Simulation summary

ωB97X-D3(BJ) gives the protolytic ligand exchange V(N(CH3)2)4 + N2H4 → V(N(CH3)2)3(NH2NH) + HN(CH3)2 in the gas phase a V-N distance (reacting bond in the first reactant) of 1.85 Å, a V-N Mayer bond order (reacting bond in the first reactant) of 0.95, a Hirshfeld charge on the V in the first reactant of 0.43 e, a H-N distance (reacting bond in the second reactant) of 1.02 Å and a H-N Mayer bond order (reacting bond in the second reactant) of 0.99.